{"compound": "cubic KCl(110)/cubic BeSe(110) heterointerface", "method": "r2SCAN+rVV10 with HSE06 band edges", "barrier height for holes going from KCl to BeSe [eV]": -2.73, "barrier height for electrons going from BeSe to KCl [eV]": 0.526}
{"compound": "Fm-3m CaS(100) on P63/mmc SrIn2P2(10-12)", "method": "r2SCAN+rVV10 with HSE06 band edges", "barrier height for holes going from CaS to SrIn2P2 [eV]": -2.63, "barrier height for electrons going from SrIn2P2 to CaS [eV]": -0.242}
{"compound": "P21/c TaON(100) on Pca21 HfO2(100)", "method": "r2SCAN+rVV10 with HSE06 band edges", "barrier height for holes going from TaON to HfO2 [eV]": 1.31, "barrier height for electrons going from HfO2 to TaON [eV]": -1.66}
{"compound": "1L-MoS2/1L-WS2", "method": "HSE06 with r2SCAN's spin-orbit shift", "theoretical bandgap of WS2 [eV]": 2.04, "theoretical bandgap of MoS2 [eV]": 2.07}